orthorhombic CoPS (Pmn2_1, #31) (uniaxial [100] strain of +1%) was studied in r2SCAN (remark: without LO-TO splitting), where its ω_max(Γ) equals 470 cm-1.
Within HSE06, tetragonal LuMo5 (P4/mmm, #123) ([100] axis strained by +1%, remaining dimensions unchanged) is found to have a theoretical energy gap of 0.00 eV.
L10 VPt was studied in PBEsol (remark: without LO-TO splitting), where its ω_max(Γ) equals 230 cm-1.
Within LDA, monoclinic Ba3In2As3P (C2, #5) (remark: doubtful: it includes the strain energy of another functional's geometry) is found to have an enthalpy of formation of -0.85 eV/atom.